DFT results

tetragonal YPdAgGe2 (yttrium palladium silver germanide) (space group I-4m2)
functional: MACE-MPA-0 (machine-learned potential)
average volume per atom: 19.1 A^3/atom

trigonal HfSn2Te6 (hafnium tin telluride) (space group P-3m1), +2% (0001) biaxial strain, out-of-plane dimension fixed
functional: r2SCAN+D3(BJ)
DOS near EF (about ±0.2 eV): 0.256 states/eV per atom
strain energy Es: 7.378 meV atom⁻¹
mean in-plane stress σ∥ (positive = tensile): 1.765 GPa